First-principles data

According to DFT-LDA, the (11-20) facet of CdHg3Te4 [R3m] (9.2 Å film) (remark: doubtful: it includes the strain energy of another functional's geometry) has a surface energy of 0.38 J/m².
At the DFT (PBEsol) level, the (11-20) facet of In2Ga2BAs5 [R3m] (4.0 Å film) shows a surface energy of 0.36 J/m².
According to r²SCAN+SOC, the (11-20) facet of RuIr [P-6m2] (6.8 Å film) (remark: doubtful: it includes the strain energy of another functional's geometry) has a surface energy of 3.41 J/m².
At the DFT (r2SCAN) level, the (100) facet of MgLaSn [P4/nmm] (4.6 Å film) shows a surface energy of 0.93 J/m².
At the r²SCAN+SOC level, the (10-10) facet of CaAu2In [P63/mmc] (12.2 Å film) (remark: doubtful: it includes the strain energy of another functional's geometry) shows a surface energy of 1.07 J/m².
According to DFT (PBEsol), the (100) facet of Ti2C (dititanium carbide) [Pnma] (19.8 Å film) has a surface energy of 2.93 J/m².
According to HSEsol, the (110) surface of Mg2TaN3 [C2/c] (14.9 Å film) (remark: doubtful: it includes the strain energy of another functional's geometry) has a surface energy of 1.61 J/m².
According to DFT (PBEsol), the (11-20) facet of Zr2W2C3 [R-3m] (6.3 Å film) has a surface energy of 3.35 J/m².
At the DFT (r2SCAN) level, the (10-10) facet of Mg3ZnAl3 [P63/m] (13.7 Å film) shows a surface energy of 0.94 J/m².
According to PET-OMat-S (machine-learned potential), the (100) facet of BaAl2Te4 [P4/nbm] (16.9 Å film) has a surface energy of 0.14 J/m².
At the DFT (r2SCAN) level, the (11-20) facet of PdAs2O6 (palladium metaarsenate) [P-31m] (7.3 Å film) shows a surface energy of 0.96 J/m².
At the DFT (r2SCAN) level, the (110) facet of SrCO3 (strontium carbonate) [Ama2] (5.4 Å film) shows a surface energy of 0.50 J/m².
At the hybrid DFT (HSE06) level, the (010) facet of GaAlS2Se [Cm] (11.2 Å film) shows a surface energy of 0.34 J/m².
At the DFT (PBEsol) level, the (11-20) facet of Na4AgI5 [R-3m] (8.9 Å film) shows a surface energy of 0.19 J/m².
At the r²SCAN+SOC level, the (010) surface of SrAgAl2Si [Imm2] (8.8 Å film) shows a surface energy of 0.93 J/m².
According to DFT (r2SCAN), the (010) surface of InGaB2As4 [P1] (9.2 Å film) has a surface energy of 0.55 J/m².